Simulation summary

## amorphous phase of In-Ga-Zn-O with 4:1:1 cation stoichiometry, Zn atom (bonded to 5 O at 2.01 to 2.18 Å), defect-free, quenched sample 2
HSE06 on r²SCAN geometries results
remark: such values missed their lab check; a learned potential made the glass
⁶⁷Zn quadrupole coupling C_Q (eQV_zz/h): 26.7 MHz

## F-covered Cu(110) at a coverage of 11.2 F atoms/nm², starting from the clean surface, 0.72 nm² cell
r²SCAN+rVV10 results
remark: a rebuilt layer, which a real surface needn't reach
Bader charge before modification (mean), lifted surface Cu bonded to 2 added F: 0.00 e
average Bader atomic charge after the modification, for lifted surface Cu bonded to 2 of the added F: 0.79 e
⟨d_Cu–Cu⟩ of intact back bonds prior to surface modification (lifted surface Cu bearing 2 added F): 2.518 Å
average length of the intact Cu–Cu back bonds after surface modification, for a lifted surface Cu bonded to 2 added F: 2.700 Å